Simulation summary

| Crystal | Symmetry | Case | experimental value | Theory | Calculated E$_{gap}$ [eV] |
|---|---|---|---|---|---|
| berlinite (AlPO4) | P3121 | -0.8% biaxial strain in the (11-20) plane | unstrained AlPO4 (phase not stated): optical gap = 8.1 eV | PBE0@PBE | 8.6 |
| Li6PBi | P-6m2 | -0.75% biaxial strain in the (0001) plane | - | GW (G₀W₀@PBE) | 0.8 |